{"compound": "Li3Ag3Sn2", "space_group": "Pmm2", "system": "neutral Sn vacancy (site 1 of 2), under -1% of biaxial strain in the (001) plane (on the ordered crystal's own axes), 32-atom cell, from the pure elements", "method": "DFT (PBEsol)", "defect formation energy [eV]": 1.51}
{"compound": "K2MgZnF6", "space_group": "Fm-3m", "system": "neutral vacancy on the K sublattice, 30-atom host supercell, chemical potentials taken from the elemental phases", "method": "DFT (PBE)", "defect formation energy [eV]": 6.25}
{"compound": "ordered Hf0.8Ti0.2S2", "space_group": "P-1", "system": "neutral vacancy on the S sublattice (site 2 of 5), 30-atom host supercell, chemical potentials taken from the elemental phases", "method": "DFT-LDA", "remark": "doubtful: it includes the strain energy of another functional's geometry", "defect formation energy [eV]": 3.36}
{"compound": "CuPt-ordered GaP0.5As0.5", "space_group": "R3m", "system": "neutral vacancy on the P sublattice, 28-atom host supercell, chemical potentials taken from the elemental phases", "method": "DFT-LDA", "remark": "doubtful: it includes the strain energy of another functional's geometry", "defect formation energy [eV]": 3.85}
{"compound": "CoNiSi4", "space_group": "P4/mmm", "system": "neutral Co-on-Ni antisite, 24-atom cell, from the pure elements", "method": "PET-OMat-S (machine-learned potential)", "defect formation energy [eV]": -0.19}
{"compound": "WS2", "system": "neutral antisite S on the W sublattice in a sheet, tungsten-rich, 36 atoms/cell", "method": "DFT (PBEsol)", "remark": "doubtful: it includes the strain energy of another functional's geometry", "defect formation energy [eV]": 7.05}
{"compound": "Rh2Bi", "space_group": "Fm-3m", "system": "neutral vacancy on the Bi sublattice, rhodium-rich, 24 atoms/cell", "method": "r2SCAN meta-GGA", "defect formation energy [eV]": 3.23}
{"compound": "InVC2", "space_group": "R3m", "system": "neutral interstitial F, 28-atom host supercell, chemical potentials taken from the elemental phases", "method": "PET-MAD-S 1.6 (machine-learned potential)", "defect formation energy [eV]": -1.06}